Relaxed structures from a DFT study of Mn substituting for Al at the Σ7 (321)[-111] symmetric tilt grain boundary in CsCl-type NiAl

They can include metastable forms and reference structures, such as a clean host or a free molecule. Learned potentials proposed many of the starting structures, and made any amorphous part.

A slab (Al101MnNi102, net moment 5 μB), relaxed in r2SCAN with the first 30 atoms held:
204
Lattice="8.267 -6.1864 0 6.6136 6.1864 0 0 0 38.38" pbc="T T F"
Al 2.469 1.008 17.353
Al 7.429 1.008 17.353
Al 12.389 1.008 17.353
Ni 3.372 -1.266 17.664
Ni 8.333 -1.266 17.664
Ni 13.293 -1.266 17.664
Al 5.861 -1.213 17.665
Al 10.822 -1.213 17.665
Al 7.515 4.973 17.665
Ni 8.164 -5.253 17.869
Ni 4.858 0.933 17.869
Ni 9.818 0.933 17.869
Al 9.157 -3.253 18.703
Ni 6.627 -3.219 18.742
Al 5.85 2.933 18.703
Al 10.81 2.933 18.703
Ni 3.32 2.967 18.742
Ni 8.281 2.967 18.742
Ni 4.914 -1.077 19.807
Ni 9.875 -1.077 19.807
Al 2.439 -1.022 19.806
Al 7.399 -1.022 19.806
Al 12.36 -1.022 19.806
Ni 6.568 5.109 19.807
Al 7.417 -4.951 20.29
Al 4.11 1.235 20.29
Al 9.071 1.235 20.29
Ni 1.628 1.28 20.394
Ni 6.588 1.28 20.394
Ni 11.548 1.28 20.394
Al 2.546 0.937 6.526
Al 7.511 0.949 6.468
Al 12.464 0.944 6.485
Ni 5.002 0.888 6.604
Ni 9.942 0.891 6.64
Ni 8.282 -5.3 6.652
Al 5.886 -1.248 7.144
Al 10.845 -1.249 7.105
Al 7.524 4.922 7.106
Ni 3.383 -1.221 7.283
Ni 8.364 -1.171 7.309
Ni 13.317 -1.18 7.309
Al 9.184 -3.414 7.822
Al 5.875 2.758 7.833
Al 10.845 2.755 7.83
Ni 6.739 -3.416 7.938
Ni 3.427 2.799 7.921
Ni 8.392 2.775 7.934
Ni 1.686 0.543 8.78
Mn 4.209 0.536 8.758
Al 9.173 0.543 8.789
Al 14.12 0.539 8.795
Ni 6.709 0.563 8.763
Ni 11.639 0.553 8.777
Al 2.582 -1.665 9.483
Ni 5.067 -1.733 9.47
Al 7.536 -1.675 9.488
Ni 10.024 -1.705 9.464
Al 12.494 -1.672 9.488
Ni 6.718 4.483 9.464
Al 5.9 -3.884 10.24
Al 2.603 2.294 10.215
Al 7.557 2.312 10.235
Ni 8.394 -3.875 10.259
Ni 5.097 2.328 10.262
Ni 10.047 2.308 10.262
Al 0.9 0.08 11.037
Ni 3.371 0.078 11.048
Al 5.853 0.085 11.007
Ni 8.345 0.084 11.032
Al 10.825 0.08 11.033
Ni 13.3 0.083 11.038
Al 4.229 -2.113 11.801
Ni 6.705 -2.125 11.771
Al 9.19 -2.113 11.795
Ni 11.664 -2.132 11.767
Al 5.883 4.075 11.8
Ni 8.361 4.059 11.773
Ni 10.003 -4.315 12.535
Ni 6.691 1.87 12.539
Ni 11.652 1.87 12.548
Al 7.528 -4.327 12.554
Al 4.221 1.857 12.552
Al 9.179 1.857 12.555
Al 2.589 -0.359 13.293
Al 7.548 -0.358 13.286
Al 12.508 -0.361 13.291
Ni 5.081 -0.335 13.332
Ni 10.036 -0.337 13.335
Ni 6.727 5.85 13.339
Al 5.885 -2.556 14.078
Ni 8.364 -2.6 14.124
Al 10.844 -2.559 14.076
Ni 5.056 3.586 14.129
Al 7.536 3.629 14.078
Ni 10.017 3.584 14.129
Ni 6.632 -4.759 14.834
Ni 3.327 1.428 14.834
Ni 8.285 1.427 14.833
Al 9.157 -4.794 14.893
Al 5.849 1.392 14.894
Al 10.808 1.39 14.899
Ni 1.853 -0.79 15.54
Ni 6.814 -0.789 15.54
Ni 11.773 -0.792 15.54
Al 4.277 -0.728 15.574
Al 9.235 -0.73 15.574
Al 5.93 5.459 15.577
Ni 5.026 -3.038 16.345
Ni 9.987 -3.038 16.345
Ni 6.68 3.148 16.346
Al 7.508 -3.148 16.427
Al 4.201 3.037 16.428
Al 9.161 3.037 16.428
Al 4.008 -2.751 21.327
Ni 6.446 -2.78 21.26
Al 8.968 -2.751 21.327
Ni 11.406 -2.78 21.26
Al 5.662 3.436 21.327
Ni 8.099 3.406 21.26
Al 0.785 -0.502 21.992
Ni 3.281 -0.479 21.967
Al 5.745 -0.502 21.992
Ni 8.241 -0.479 21.967
Al 10.705 -0.502 21.992
Ni 13.201 -0.479 21.967
Ni 8.153 -4.515 22.727
Ni 4.846 1.671 22.727
Ni 9.806 1.671 22.727
Al 2.381 1.669 22.752
Al 7.341 1.669 22.752
Al 12.302 1.669 22.752
Ni 4.89 -2.286 23.544
Al 7.353 -2.288 23.516
Ni 9.85 -2.286 23.544
Al 12.313 -2.288 23.516
Ni 6.544 3.9 23.544
Al 9.007 3.899 23.516
Ni 1.589 -0.087 24.286
Al 4.06 -0.08 24.293
Ni 6.549 -0.087 24.286
Al 9.02 -0.08 24.293
Ni 11.51 -0.087 24.286
Al 13.981 -0.08 24.293
Al 8.999 -4.068 25.035
Al 5.693 2.118 25.035
Al 10.653 2.118 25.035
Ni 6.522 -4.063 25.052
Ni 3.216 2.123 25.052
Ni 8.176 2.123 25.052
Ni 3.23 -1.849 25.814
Al 5.711 -1.846 25.832
Ni 8.191 -1.849 25.815
Al 10.671 -1.846 25.832
Ni 4.884 4.337 25.815
Al 7.364 4.34 25.832
Ni 8.175 -5.825 26.603
Al 2.395 0.36 26.588
Ni 4.869 0.362 26.603
Al 7.355 0.36 26.588
Ni 9.829 0.362 26.603
Al 12.315 0.36 26.588
Ni 4.845 -3.622 27.324
Al 7.335 -3.621 27.34
Ni 9.805 -3.621 27.324
Al 4.029 2.566 27.34
Ni 6.498 2.565 27.324
Al 8.989 2.566 27.34
Al 4.06 -1.401 28.136
Ni 6.553 -1.397 28.135
Al 9.02 -1.401 28.136
Ni 11.513 -1.397 28.135
Al 5.714 4.785 28.136
Ni 8.206 4.789 28.135
Al 9.003 -5.382 28.885
Ni 3.227 0.773 28.906
Al 5.696 0.805 28.885
Ni 8.188 0.773 28.906
Al 10.656 0.805 28.885
Ni 13.148 0.773 28.906
Al 5.676 -3.171 29.576
Ni 8.149 -3.156 29.598
Al 10.636 -3.171 29.576
Ni 4.842 3.03 29.598
Al 7.329 3.016 29.576
Ni 9.803 3.03 29.598
Ni 4.908 -0.939 30.439
Ni 9.869 -0.939 30.438
Ni 6.562 5.247 30.438
Al 2.398 -0.943 30.557
Al 7.358 -0.943 30.557
Al 12.318 -0.943 30.557
Ni 1.571 1.298 31.058
Ni 6.532 1.299 31.058
Ni 11.492 1.299 31.058
Al 7.364 -4.97 31.259
Al 4.057 1.217 31.259
Al 9.017 1.216 31.259
Ni 6.454 -2.83 31.722
Ni 11.414 -2.83 31.722
Ni 8.108 3.356 31.722
Al 4.02 -2.767 31.887
Al 8.98 -2.767 31.887
Al 5.674 3.419 31.887

A slab (Al101MnNi102, net moment 4.6 μB), relaxed in r2SCAN with the first 30 atoms held:
204
Lattice="8.267 -6.1864 0 6.6136 6.1864 0 0 0 38.38" pbc="T T F"
Al 2.469 1.008 17.353
Al 7.429 1.008 17.353
Al 12.389 1.008 17.353
Ni 3.372 -1.266 17.664
Ni 8.333 -1.266 17.664
Ni 13.293 -1.266 17.664
Al 5.861 -1.213 17.665
Al 10.822 -1.213 17.665
Al 7.515 4.973 17.665
Ni 8.164 -5.253 17.869
Ni 4.858 0.933 17.869
Ni 9.818 0.933 17.869
Al 9.157 -3.253 18.703
Ni 6.627 -3.219 18.742
Al 5.85 2.933 18.703
Al 10.81 2.933 18.703
Ni 3.32 2.967 18.742
Ni 8.281 2.967 18.742
Ni 4.914 -1.077 19.807
Ni 9.875 -1.077 19.807
Al 2.439 -1.022 19.806
Al 7.399 -1.022 19.806
Al 12.36 -1.022 19.806
Ni 6.568 5.109 19.807
Al 7.417 -4.951 20.29
Al 4.11 1.235 20.29
Al 9.071 1.235 20.29
Ni 1.628 1.28 20.394
Ni 6.588 1.28 20.394
Ni 11.548 1.28 20.394
Al 2.545 0.944 6.487
Al 7.505 0.944 6.487
Al 12.465 0.944 6.487
Ni 8.286 -5.303 6.646
Ni 4.979 0.884 6.646
Ni 9.939 0.884 6.646
Al 5.887 -1.257 7.114
Al 10.847 -1.257 7.114
Al 7.54 4.93 7.114
Ni 3.402 -1.179 7.311
Ni 8.362 -1.179 7.311
Ni 13.322 -1.179 7.311
Al 9.187 -3.422 7.82
Al 5.881 2.765 7.82
Al 10.841 2.765 7.82
Ni 6.738 -3.413 7.937
Ni 3.432 2.774 7.937
Ni 8.392 2.774 7.937
Al 4.207 0.541 8.79
Al 9.167 0.541 8.79
Al 14.127 0.541 8.79
Ni 1.718 0.553 8.775
Ni 6.679 0.553 8.775
Ni 11.639 0.553 8.775
Al 2.57 -1.677 9.488
Ni 5.058 -1.708 9.463
Al 7.53 -1.677 9.488
Ni 10.018 -1.708 9.463
Al 12.49 -1.677 9.487
Ni 6.712 4.479 9.463
Al 5.894 -3.88 10.234
Al 2.588 2.307 10.234
Al 7.548 2.307 10.234
Ni 8.389 -3.879 10.257
Ni 5.082 2.308 10.257
Ni 10.043 2.308 10.257
Al 0.906 0.08 11.031
Ni 3.384 0.081 11.031
Al 5.866 0.08 11.031
Ni 8.344 0.081 11.031
Al 10.826 0.08 11.031
Ni 13.304 0.081 11.031
Al 4.227 -2.114 11.798
Ni 6.704 -2.129 11.772
Al 9.188 -2.114 11.798
Ni 11.664 -2.129 11.772
Al 5.881 4.073 11.798
Ni 8.357 4.058 11.772
Ni 9.998 -4.316 12.544
Ni 6.691 1.871 12.544
Ni 11.652 1.871 12.544
Al 7.526 -4.33 12.553
Al 4.219 1.857 12.553
Al 9.179 1.857 12.553
Al 2.591 -0.36 13.29
Al 7.551 -0.36 13.29
Al 12.511 -0.36 13.29
Ni 5.079 -0.336 13.335
Ni 10.039 -0.336 13.335
Ni 6.732 5.85 13.335
Al 5.884 -2.557 14.078
Ni 8.364 -2.602 14.127
Al 10.844 -2.557 14.078
Ni 5.057 3.585 14.127
Al 7.537 3.629 14.078
Ni 10.017 3.585 14.127
Ni 6.634 -4.76 14.834
Ni 3.327 1.427 14.834
Ni 8.287 1.427 14.834
Al 9.156 -4.796 14.896
Al 5.849 1.391 14.896
Al 10.809 1.391 14.896
Ni 1.854 -0.791 15.539
Ni 6.814 -0.79 15.54
Ni 11.774 -0.791 15.539
Al 4.276 -0.729 15.575
Al 9.237 -0.729 15.575
Al 5.93 5.457 15.575
Ni 5.026 -3.039 16.346
Ni 9.987 -3.039 16.346
Ni 6.68 3.148 16.346
Al 7.508 -3.149 16.428
Al 4.201 3.037 16.428
Al 9.161 3.037 16.428
Al 4.008 -2.751 21.327
Ni 6.446 -2.78 21.26
Al 8.969 -2.75 21.328
Ni 11.407 -2.78 21.261
Al 5.662 3.436 21.328
Ni 8.1 3.406 21.26
Al 0.785 -0.502 21.993
Ni 3.281 -0.479 21.967
Al 5.746 -0.502 21.992
Ni 8.242 -0.479 21.968
Al 10.705 -0.502 21.992
Ni 13.201 -0.479 21.967
Ni 8.153 -4.515 22.727
Ni 4.846 1.671 22.726
Ni 9.806 1.672 22.727
Al 2.381 1.668 22.752
Al 7.342 1.669 22.752
Al 12.302 1.669 22.751
Ni 4.891 -2.286 23.542
Al 7.354 -2.287 23.514
Ni 9.851 -2.285 23.545
Al 12.314 -2.288 23.517
Ni 6.543 3.901 23.545
Al 9.007 3.9 23.517
Ni 1.587 -0.086 24.289
Al 4.06 -0.081 24.292
Ni 6.55 -0.088 24.286
Al 9.022 -0.079 24.295
Ni 11.509 -0.087 24.284
Al 13.98 -0.081 24.293
Ni 6.523 -4.062 25.047
Al 9.001 -4.067 25.037
Ni 3.217 2.123 25.05
Al 5.694 2.118 25.035
Al 10.653 2.118 25.035
Ni 8.176 2.125 25.052
Ni 3.232 -1.851 25.816
Al 5.711 -1.848 25.831
Ni 8.192 -1.849 25.816
Al 10.674 -1.845 25.834
Ni 4.887 4.335 25.82
Al 7.365 4.34 25.836
Ni 8.177 -5.826 26.6
Al 2.396 0.36 26.588
Ni 4.87 0.359 26.6
Al 7.358 0.361 26.585
Ni 9.833 0.361 26.609
Al 12.317 0.359 26.585
Ni 4.846 -3.626 27.323
Al 7.34 -3.616 27.333
Ni 9.812 -3.618 27.329
Al 4.03 2.565 27.337
Ni 6.5 2.562 27.324
Al 8.992 2.565 27.34
Al 4.06 -1.401 28.133
Ni 6.553 -1.394 28.133
Al 9.019 -1.402 28.137
Ni 11.513 -1.399 28.133
Ni 8.208 4.79 28.14
Al 5.707 4.788 28.151
Al 9.007 -5.379 28.88
Ni 3.231 0.779 28.901
Al 5.699 0.8 28.883
Ni 8.186 0.779 28.897
Al 10.666 0.792 28.904
Ni 13.155 0.801 28.88
Al 5.675 -3.165 29.571
Ni 8.145 -3.16 29.598
Al 10.643 -3.16 29.592
Ni 4.844 3.003 29.593
Al 7.332 3.013 29.574
Ni 9.803 3.032 29.596
Ni 9.826 -0.951 30.439
Ni 4.908 -0.942 30.436
Ni 6.587 5.244 30.428
Al 2.403 -0.943 30.552
Al 7.352 -0.941 30.559
Mn 12.33 -0.938 30.591
Ni 1.565 1.291 31.055
Ni 6.529 1.307 31.06
Ni 11.48 1.337 31.068
Al 7.348 -4.989 31.251
Al 4.055 1.203 31.259
Al 9.015 1.214 31.265
Ni 6.451 -2.833 31.722
Ni 8.104 3.357 31.722
Ni 11.402 -2.866 31.751
Al 4.009 -2.751 31.892
Al 8.971 -2.776 31.891
Al 5.658 3.444 31.877

A slab (Al101MnNi102, net moment 4.8 μB), relaxed in r2SCAN with the first 30 atoms held:
204
Lattice="8.267 -6.1864 0 6.6136 6.1864 0 0 0 38.38" pbc="T T F"
Al 2.469 1.008 17.353
Al 7.429 1.008 17.353
Al 12.389 1.008 17.353
Ni 3.372 -1.266 17.664
Ni 8.333 -1.266 17.664
Ni 13.293 -1.266 17.664
Al 5.861 -1.213 17.665
Al 10.822 -1.213 17.665
Al 7.515 4.973 17.665
Ni 8.164 -5.253 17.869
Ni 4.858 0.933 17.869
Ni 9.818 0.933 17.869
Al 9.157 -3.253 18.703
Ni 6.627 -3.219 18.742
Al 5.85 2.933 18.703
Al 10.81 2.933 18.703
Ni 3.32 2.967 18.742
Ni 8.281 2.967 18.742
Ni 4.914 -1.077 19.807
Ni 9.875 -1.077 19.807
Al 2.439 -1.022 19.806
Al 7.399 -1.022 19.806
Al 12.36 -1.022 19.806
Ni 6.568 5.109 19.807
Al 7.417 -4.951 20.29
Al 4.11 1.235 20.29
Al 9.071 1.235 20.29
Ni 1.628 1.28 20.394
Ni 6.588 1.28 20.394
Ni 11.548 1.28 20.394
Al 2.546 0.943 6.488
Al 7.507 0.943 6.488
Al 12.467 0.943 6.488
Ni 8.288 -5.304 6.647
Ni 4.981 0.883 6.647
Ni 9.941 0.883 6.647
Al 5.889 -1.258 7.114
Al 10.849 -1.258 7.115
Al 7.542 4.929 7.114
Ni 3.403 -1.179 7.312
Ni 8.363 -1.179 7.312
Ni 13.324 -1.179 7.312
Al 9.189 -3.422 7.821
Al 5.882 2.764 7.821
Al 10.843 2.764 7.821
Ni 6.74 -3.413 7.938
Ni 3.433 2.773 7.938
Ni 8.393 2.773 7.938
Al 4.209 0.54 8.791
Al 9.169 0.54 8.791
Al 14.129 0.54 8.791
Ni 1.72 0.553 8.776
Ni 6.68 0.553 8.776
Ni 11.64 0.553 8.776
Al 2.571 -1.677 9.488
Ni 5.06 -1.708 9.464
Al 7.531 -1.677 9.488
Ni 10.02 -1.708 9.464
Al 12.492 -1.677 9.488
Ni 6.713 4.478 9.464
Al 5.896 -3.88 10.235
Al 2.589 2.306 10.235
Al 7.549 2.306 10.235
Ni 8.391 -3.879 10.258
Ni 5.084 2.307 10.258
Ni 10.044 2.307 10.258
Al 0.907 0.08 11.031
Ni 3.385 0.081 11.032
Al 5.868 0.08 11.031
Ni 8.345 0.081 11.032
Al 10.828 0.08 11.031
Ni 13.305 0.081 11.032
Al 4.229 -2.114 11.799
Ni 6.705 -2.129 11.773
Al 9.189 -2.114 11.799
Ni 11.665 -2.129 11.773
Al 5.882 4.072 11.799
Ni 8.358 4.057 11.773
Ni 9.999 -4.316 12.544
Ni 6.692 1.87 12.544
Ni 11.653 1.87 12.544
Al 7.527 -4.33 12.554
Al 4.22 1.856 12.554
Al 9.18 1.856 12.554
Al 2.592 -0.36 13.29
Al 7.552 -0.36 13.29
Al 12.512 -0.36 13.29
Ni 5.08 -0.337 13.336
Ni 10.04 -0.337 13.336
Ni 6.733 5.85 13.335
Al 5.885 -2.558 14.078
Ni 8.365 -2.602 14.128
Al 10.845 -2.558 14.078
Ni 5.058 3.584 14.127
Al 7.538 3.629 14.078
Ni 10.018 3.585 14.127
Ni 6.634 -4.76 14.834
Ni 3.327 1.426 14.834
Ni 8.287 1.426 14.835
Al 9.156 -4.796 14.897
Al 5.85 1.391 14.897
Al 10.81 1.391 14.897
Ni 1.854 -0.791 15.54
Ni 6.814 -0.791 15.54
Ni 11.774 -0.791 15.539
Al 4.277 -0.73 15.575
Al 9.237 -0.73 15.575
Al 5.93 5.457 15.575
Ni 5.027 -3.038 16.346
Ni 9.987 -3.039 16.346
Ni 6.68 3.148 16.346
Al 7.508 -3.149 16.428
Al 4.201 3.037 16.428
Al 9.162 3.037 16.428
Al 4.008 -2.75 21.326
Ni 6.446 -2.78 21.259
Al 8.969 -2.751 21.326
Ni 11.407 -2.78 21.262
Al 5.662 3.436 21.328
Ni 8.1 3.406 21.26
Al 0.785 -0.503 21.993
Ni 3.282 -0.479 21.968
Al 5.746 -0.501 21.992
Ni 8.242 -0.479 21.966
Al 10.707 -0.503 21.991
Ni 13.201 -0.479 21.968
Ni 8.153 -4.516 22.726
Ni 4.847 1.671 22.729
Ni 9.808 1.671 22.722
Al 2.382 1.668 22.753
Al 7.341 1.669 22.752
Al 12.303 1.669 22.751
Ni 4.89 -2.284 23.54
Al 7.353 -2.288 23.514
Ni 9.852 -2.286 23.541
Al 12.315 -2.288 23.519
Ni 6.545 3.899 23.547
Al 9.007 3.898 23.515
Ni 1.589 -0.09 24.288
Al 4.061 -0.079 24.295
Ni 6.549 -0.085 24.287
Al 9.021 -0.079 24.29
Ni 11.509 -0.086 24.285
Al 13.98 -0.081 24.293
Al 8.998 -4.069 25.031
Al 5.694 2.12 25.043
Ni 8.177 2.124 25.049
Al 10.652 2.12 25.031
Ni 6.519 -4.061 25.052
Ni 3.216 2.124 25.055
Ni 3.229 -1.849 25.814
Al 5.711 -1.844 25.83
Ni 8.191 -1.848 25.809
Al 10.672 -1.846 25.83
Ni 4.885 4.337 25.823
Al 7.364 4.337 25.837
Ni 8.175 -5.826 26.601
Al 2.397 0.36 26.591
Ni 4.87 0.364 26.605
Al 7.355 0.363 26.587
Ni 9.828 0.363 26.596
Al 12.315 0.361 26.585
Ni 4.845 -3.62 27.32
Al 7.337 -3.618 27.334
Ni 9.805 -3.623 27.312
Ni 6.5 2.566 27.348
Al 8.989 2.566 27.337
Al 4.033 2.567 27.352
Al 4.062 -1.399 28.131
Ni 6.554 -1.394 28.135
Al 9.02 -1.4 28.128
Ni 11.516 -1.396 28.132
Al 5.713 4.784 28.141
Ni 8.204 4.786 28.141
Al 9.005 -5.382 28.88
Ni 3.234 0.772 28.91
Al 5.697 0.806 28.889
Ni 8.187 0.777 28.899
Al 10.658 0.802 28.88
Ni 13.149 0.779 28.896
Al 5.68 -3.171 29.57
Ni 8.148 -3.157 29.593
Al 10.629 -3.179 29.555
Ni 4.849 3.036 29.64
Al 7.337 3.02 29.605
Ni 9.824 3.028 29.578
Ni 4.906 -0.938 30.436
Ni 9.859 -0.946 30.427
Ni 6.572 5.252 30.427
Al 12.317 -0.944 30.545
Al 2.405 -0.941 30.556
Al 7.353 -0.938 30.555
Ni 1.559 1.292 31.058
Ni 6.53 1.299 31.066
Ni 11.495 1.298 31.052
Al 7.36 -4.982 31.262
Al 4.054 1.231 31.266
Al 9.024 1.207 31.251
Ni 6.453 -2.833 31.715
Ni 11.347 -2.822 31.691
Ni 8.17 3.348 31.73
Al 4.03 -2.77 31.884
Al 8.95 -2.769 31.888
Mn 5.658 3.457 32.003

A slab (Al101MnNi102, net moment 4.7 μB), relaxed in r2SCAN with the first 30 atoms held:
204
Lattice="8.267 -6.1864 0 6.6136 6.1864 0 0 0 38.38" pbc="T T F"
Al 2.469 1.008 17.353
Al 7.429 1.008 17.353
Al 12.389 1.008 17.353
Ni 3.372 -1.266 17.664
Ni 8.333 -1.266 17.664
Ni 13.293 -1.266 17.664
Al 5.861 -1.213 17.665
Al 10.822 -1.213 17.665
Al 7.515 4.973 17.665
Ni 8.164 -5.253 17.869
Ni 4.858 0.933 17.869
Ni 9.818 0.933 17.869
Al 9.157 -3.253 18.703
Ni 6.627 -3.219 18.742
Al 5.85 2.933 18.703
Al 10.81 2.933 18.703
Ni 3.32 2.967 18.742
Ni 8.281 2.967 18.742
Ni 4.914 -1.077 19.807
Ni 9.875 -1.077 19.807
Al 2.439 -1.022 19.806
Al 7.399 -1.022 19.806
Al 12.36 -1.022 19.806
Ni 6.568 5.109 19.807
Al 7.417 -4.951 20.29
Al 4.11 1.235 20.29
Al 9.071 1.235 20.29
Ni 1.628 1.28 20.394
Ni 6.588 1.28 20.394
Ni 11.548 1.28 20.394
Al 2.547 0.943 6.488
Al 7.507 0.943 6.488
Al 12.467 0.943 6.488
Ni 8.288 -5.304 6.647
Ni 4.981 0.882 6.647
Ni 9.941 0.882 6.647
Al 5.889 -1.258 7.115
Al 10.849 -1.258 7.115
Al 7.542 4.929 7.115
Ni 3.404 -1.18 7.312
Ni 8.364 -1.18 7.312
Ni 13.324 -1.18 7.312
Al 9.19 -3.423 7.821
Al 5.883 2.764 7.821
Al 10.843 2.764 7.821
Ni 6.74 -3.414 7.938
Ni 3.434 2.773 7.938
Ni 8.394 2.773 7.938
Al 4.209 0.54 8.792
Al 9.169 0.54 8.792
Al 14.129 0.54 8.791
Ni 1.72 0.552 8.776
Ni 6.681 0.552 8.776
Ni 11.641 0.552 8.776
Al 2.572 -1.677 9.488
Ni 5.06 -1.709 9.464
Al 7.532 -1.678 9.488
Ni 10.02 -1.709 9.464
Al 12.492 -1.677 9.488
Ni 6.713 4.478 9.464
Al 5.896 -3.881 10.235
Al 2.589 2.306 10.235
Al 7.549 2.306 10.235
Ni 8.391 -3.88 10.258
Ni 5.084 2.307 10.258
Ni 10.044 2.307 10.258
Al 0.908 0.079 11.031
Ni 3.385 0.08 11.032
Al 5.868 0.08 11.031
Ni 8.345 0.08 11.032
Al 10.828 0.079 11.031
Ni 13.306 0.08 11.032
Al 4.229 -2.115 11.799
Ni 6.705 -2.13 11.773
Al 9.189 -2.115 11.799
Ni 11.665 -2.13 11.773
Al 5.882 4.072 11.799
Ni 8.358 4.057 11.773
Ni 9.999 -4.317 12.544
Ni 6.693 1.87 12.544
Ni 11.653 1.87 12.544
Al 7.527 -4.331 12.554
Al 4.22 1.856 12.554
Al 9.181 1.856 12.554
Al 2.592 -0.36 13.29
Al 7.552 -0.36 13.29
Al 12.512 -0.36 13.29
Ni 5.08 -0.337 13.336
Ni 10.04 -0.337 13.336
Ni 6.733 5.85 13.336
Al 5.885 -2.558 14.078
Ni 8.365 -2.602 14.127
Al 10.845 -2.558 14.078
Ni 5.058 3.584 14.127
Al 7.538 3.628 14.078
Ni 10.018 3.584 14.127
Ni 6.634 -4.76 14.835
Ni 3.328 1.426 14.835
Ni 8.288 1.426 14.834
Al 9.157 -4.796 14.897
Al 5.85 1.39 14.897
Al 10.81 1.39 14.897
Ni 1.854 -0.791 15.54
Ni 6.814 -0.791 15.54
Ni 11.775 -0.791 15.54
Al 4.277 -0.73 15.575
Al 9.237 -0.73 15.575
Al 5.93 5.457 15.575
Ni 5.027 -3.039 16.346
Ni 9.987 -3.039 16.346
Ni 6.68 3.148 16.346
Al 7.508 -3.149 16.428
Al 4.202 3.037 16.428
Al 9.162 3.037 16.428
Ni 6.445 -2.78 21.26
Al 8.968 -2.751 21.328
Ni 11.406 -2.78 21.261
Al 4.007 -2.75 21.326
Al 5.661 3.437 21.327
Ni 8.099 3.407 21.259
Al 0.785 -0.501 21.993
Ni 3.281 -0.477 21.967
Al 5.745 -0.502 21.991
Ni 8.24 -0.479 21.966
Al 10.705 -0.502 21.993
Ni 13.201 -0.479 21.967
Ni 8.152 -4.515 22.729
Ni 4.846 1.672 22.726
Al 7.34 1.67 22.75
Ni 9.804 1.672 22.725
Al 2.38 1.67 22.755
Al 12.3 1.669 22.751
Ni 4.89 -2.283 23.541
Al 7.353 -2.287 23.515
Ni 9.848 -2.284 23.546
Al 12.313 -2.287 23.517
Ni 6.543 3.9 23.543
Al 9.006 3.902 23.514
Ni 1.587 -0.084 24.291
Al 4.059 -0.077 24.295
Ni 6.548 -0.084 24.283
Al 9.019 -0.079 24.292
Ni 11.506 -0.087 24.287
Al 13.979 -0.082 24.294
Ni 6.521 -4.065 25.048
Al 9 -4.066 25.04
Al 5.692 2.119 25.036
Ni 8.174 2.127 25.046
Al 10.651 2.121 25.03
Ni 3.217 2.125 25.056
Ni 3.228 -1.845 25.811
Al 5.71 -1.844 25.826
Ni 8.19 -1.847 25.816
Al 10.671 -1.846 25.835
Ni 4.883 4.332 25.819
Al 7.363 4.341 25.835
Ni 8.174 -5.826 26.603
Al 2.397 0.366 26.595
Ni 4.872 0.364 26.608
Al 7.355 0.364 26.585
Ni 9.828 0.366 26.599
Al 12.314 0.356 26.587
Ni 4.843 -3.623 27.311
Al 7.335 -3.62 27.332
Ni 9.808 -3.616 27.337
Ni 6.499 2.559 27.327
Al 8.988 2.573 27.332
Al 4.029 2.565 27.35
Al 4.057 -1.399 28.127
Ni 6.55 -1.397 28.121
Al 9.017 -1.394 28.135
Ni 11.509 -1.404 28.145
Al 5.71 4.78 28.138
Ni 8.207 4.798 28.138
Al 8.997 -5.378 28.881
Ni 3.227 0.781 28.923
Al 5.691 0.805 28.905
Ni 8.192 0.793 28.892
Al 10.657 0.808 28.875
Ni 13.149 0.773 28.897
Al 5.676 -3.179 29.56
Al 10.632 -3.178 29.601
Ni 8.139 -3.146 29.587
Ni 4.835 3.029 29.622
Al 7.331 3.031 29.572
Ni 9.802 3.031 29.593
Ni 4.914 -0.985 30.402
Ni 9.863 -0.926 30.427
Ni 6.552 5.248 30.438
Al 7.356 -0.929 30.544
Al 12.315 -0.928 30.546
Al 2.402 -0.927 30.56
Ni 1.52 1.297 31.058
Ni 6.575 1.322 31.052
Ni 11.484 1.306 31.052
Al 7.344 -4.96 31.26
Al 9.026 1.226 31.258
Mn 4.065 1.196 31.363
Ni 6.445 -2.813 31.706
Ni 11.396 -2.773 31.74
Ni 8.11 3.371 31.723
Al 4.018 -2.753 31.887
Al 8.963 -2.753 31.881
Al 5.664 3.415 31.899
